DFT results

According to optB86b-vdW, MoWCl6Br2 (Imm2, No. 44) (remark: doubtful: it includes the strain energy of another functional's geometry) has an energy of mixing from WCl3Br and MoCl3Br in the Immm structure of -4.100 meV/atom.